First-principles data

Crystal; Space group; Theory; Result
hexagonal Au3 Rh2 Zr3; P-62m, no. 189; DFT-r2SCAN; "field gradient Vzz (Zr) 5.59 ×10²¹ V/m²; field gradient's asymmetry (Zr) 0.03; quadrupole coupling size (Zr) 23.8 MHz; highest NQR line (Zr) 7.13 MHz; field gradient Vzz (Rh) 12.5 ×10²¹ V/m²; field gradient's asymmetry (Rh) 0.00"
suzukiite (BaVSi2O7); -; r²SCAN+U; distance to the next valence band of its spin 0.00 eV
Fr2ZrTe3O12; R-3m; DFT-r2SCAN; "electron mass (in the ab plane) 0.50 m_e; electron mass (along c) 0.46 m_e"
cubic Ga1 Hf1 Pd1 Rh1; F-43m, no. 216; DFT-r2SCAN; "permittivity at 633 nm (ε1) 3.0; permittivity at 633 nm (ε2) 8.3"